First-principles data

formula & space group & system & method & result & experiment \\
\hline
Ba2InTaO6 (barium indium tantalate) & P4/mmm & (110) plane strained biaxially by -1% & GGA-PBEsol & unit-cell parameter a 4.106 Å; length of lattice vector c 8.333 Å; density 7.878 g/cm^3; nearest-neighbor distance averaged over all atoms 2.166 Å; minimum first-shell coordination distance d_min of Ba 2.810 Å; maximum distance from Ba to its first-shell neighbors 3.045 Å & - \\
KB2C6 & Amm2 & - & SevenNet-0 (machine-learned potential) & mean atomic volume 14.1 Å³/atom & - \\
Al2TaNbO8 & Cm & +1% strain applied along the [100] axis & GGA-PBEsol & unit-cell parameter a 16.14 Å; unit-cell parameter b 3.598 Å; length of lattice vector c 4.931 Å; density 5.288 g/cm^3; nearest-neighbor distance averaged over all atoms 1.841 Å; minimum first-shell coordination distance d_min of O 1.778 Å & - \\
MgI2 (magnesium diiodide) & R-3m & (0001) plane strained biaxially by -1.6% & SevenNet-l3i5+D3(BJ) (machine-learned potential) & E(ε) − E(0) 3.214 meV per atom; half-trace of the in-plane stress tensor (compression negative) -0.983 GPa & - \\
PbGe7 & P3m1 & +1.2% uniaxial strain along [1-100] & GFN1-xTB (tight binding) & mean atomic volume 26.3 Å³/atom & - \\
W4Se7Te & P3m1 & -1.5% biaxial strain in the (0001) plane & PBE+D3(BJ) & calculated E_g (direct) 1.238 eV & - \\
hexagonal zirconium monophosphide & P6_3/mmc & - & GGA-PBEsol & density 5.597 g/cm^3; nearest-neighbor distance averaged over all atoms 2.595 Å; unit-cell parameter a 3.663 Å; length of lattice vector c 12.48 Å; Zr-site bond length averaged over the 6 nearest neighbours 2.630 Å & density = 5.57 g/cm³ (β, X-ray), a = 3.677, c = 12.52 Å (β, hexagonal TiP type, X-ray powder diffraction) \\
MgCdZn2O4 & Amm2 & -1% strain applied along the [100] axis & r²SCAN+D3(BJ) & calculated E_g (direct) 1.093 eV & - \\